Crystal, Space group, Functional, Result
Sc3Rh2Ga3Ge (scandium rhodium gallium germanide), P-62m, r2SCAN meta-GGA, average QTAIM charge of Sc 1.58 e; average QTAIM charge of Rh -1.60 e; average QTAIM charge of Ga -0.16 e; average QTAIM charge of Ge -1.06 e
Ca3Ni3In, Cmcm, r2SCAN meta-GGA, average QTAIM charge of Ca 1.29 e; average QTAIM charge of Ni -1.11 e; average QTAIM charge of In -0.54 e
CaMg3Si4O12, C2, r2SCAN meta-GGA, average QTAIM charge of Ca 1.62 e; average QTAIM charge of Mg 1.77 e; average QTAIM charge of Si 3.32 e; average QTAIM charge of O -1.69 e
Sr4NTe2, I4/mmm, r2SCAN+rVV10, average QTAIM charge of Sr 1.35 e; average QTAIM charge of N -2.01 e; average QTAIM charge of Te -1.69 e
SbTeSe3, P2_1/m, r2SCAN+rVV10, average QTAIM charge of Sb 0.96 e; average QTAIM charge of Te 0.57 e; average QTAIM charge of Se -0.51 e
La2AuZn3Ge4 (lanthanum gold zinc germanide), P-4m2, r2SCAN meta-GGA, average QTAIM charge of La 1.56 e; average QTAIM charge of Au -0.87 e; average QTAIM charge of Zn 0.07 e; average QTAIM charge of Ge -0.62 e
Ag15Al4Sn intermetallic, P4/mmm, r2SCAN meta-GGA, average QTAIM charge of Ag -0.28 e; average QTAIM charge of Al 1.00 e; average QTAIM charge of Sn 0.25 e
Nb5V, C2/m, r2SCAN meta-GGA, average QTAIM charge of Nb -0.04 e; average QTAIM charge of V 0.18 e
Mg5GaSn4 intermetallic, P4/mmm, r2SCAN meta-GGA, average QTAIM charge of Mg 1.48 e; average QTAIM charge of Ga -1.72 e; average QTAIM charge of Sn -1.42 e
C4H4N2O3, P2_1/c, r2SCAN+rVV10, average QTAIM charge of C 1.26 e; average QTAIM charge of H 0.33 e; average QTAIM charge of O -1.24 e; average QTAIM charge of N -1.34 e
Sr4ZnRe2O12 (strontium zinc rhenium oxide), R-3m, r2SCAN meta-GGA, average QTAIM charge of Sr 1.67 e; average QTAIM charge of Zn 1.43 e; average QTAIM charge of Re 3.09 e; average QTAIM charge of O -1.19 e
ZrRhIn2 intermetallic, Cmcm, r2SCAN meta-GGA, average QTAIM charge of Zr 1.47 e; average QTAIM charge of Rh -1.36 e; average QTAIM charge of In -0.06 e
Nb2NiTe2Se4, C2/m, r2SCAN+rVV10, average QTAIM charge of Ni 0.20 e; average QTAIM charge of Nb 1.55 e; average QTAIM charge of Te -0.33 e; average QTAIM charge of Se -0.66 e
La6As2Se3S, C2/m, r2SCAN+rVV10, average QTAIM charge of La 1.59 e; average QTAIM charge of As -1.80 e; average QTAIM charge of Se -1.46 e; average QTAIM charge of S -1.59 e
ScMgRhCu, F-43m, r2SCAN meta-GGA, average QTAIM charge of Sc 1.55 e; average QTAIM charge of Mg 1.56 e; average QTAIM charge of Rh -2.06 e; average QTAIM charge of Cu -1.06 e
LaNiRhIn intermetallic, Pmma, r2SCAN meta-GGA, average QTAIM charge of La 1.40 e; average QTAIM charge of Ni -0.40 e; average QTAIM charge of Rh -0.74 e; average QTAIM charge of In -0.26 e